First-principles data

| Formula | Symmetry | System | Method | Minimum S-Cu distance [angstrom] | off-center displacement of S [angstrom] |
|---|---|---|---|---|---|
| copper | Fm-3m | Zr-S complex formed by replacing two Cu atoms with one Zr and one S, 108-site cell, d<sub>pair</sub> = 3.15 Å, site-to-site distance 3.57 Å, 4 host neighbors in common | r2SCAN | 2.36 | 0.40 |